Sr-Bi compound Sr₃Bi₂ [R-3c], (0001) slab, 10.8 Å thick film; r²SCAN; E_vac − E_VBM: 2.20 eV
Sr₃ScTa₂O₉ (strontium scandium tantalum oxide) [P-3m1], V(Sr)⁰ defect (site 2 of 2), 30-atom cell, μi = μi(pure element); r²SCAN; E_f: 1.81 eV
TiPd4Ni3Ge4 [P-42m], (001) surface, 12.8 Å film; GGA-PBEsol; workfunction: 4.68 eV
C [Fd-3m], (111) surface, 6.2 Å film, hydrogen-capped; HSE; theoretical energy band gap: 3.70 eV [experimental value: bulk C (diamond, Fd-3m): band gap = 5.48 eV (CVD)]
La2Au3AgAl4 [P-4m2], neutral Au-on-Al antisite (site 2 of 3), 30-atom cell, from the pure elements; r²SCAN; E_f: 0.88 eV
SrIr₄Ga₂Ge₄ (strontium iridium gallium germanide), thin film exposing the (001) face, thickness ≈ 9 Å, indices referred to the ordered cell; GGA-PBEsol; N(E) within ~0.2 eV of EF: 0.421 states/eV per atom
Mg-Ni compound Mg₅Ni [P-62m]; SOGGA; N(E) within ~0.4 eV of EF: 0.439 states/eV per atom
scheelite-type LuO₄V, Ir(V) defect, 1 of 4 replaced; GGA-PBEsol; energy of substitution: 7.78 eV